DFT results

## bare TiN(100) versus amorphous Al2O3 with 7.2 OH per nm², initial uptake of bis(ethylbenzene)molybdenum after the inhibitor bis(dimethylamino)dimethylsilane (100 Pa; a layer with a one-molecule gap in each cell wherever it stays), precursor partial pressure 10 Pa
transition-state theory on optB88-vdW//r2SCAN+rVV10 (no better than guessing on published processes) results
remark: r2SCAN+rVV10 missed its lab check on sticking probabilities; first steps on ideal surfaces, not a film's selectivity; one patch of a glass that a learned potential made; the limits are for a further step that takes 1 s or no time; the slab has a lower form; this approach missed its lab check on selectivity; uptake on TiN(100) is rough
lower-bound estimate of the decadic logarithm of the uptake-rate ratio of TiN(100) to Al2O3 at 150 °C: 0.0
upper bound on log10(r_TiN(100)/r_Al2O3) at 150 °C: 15.0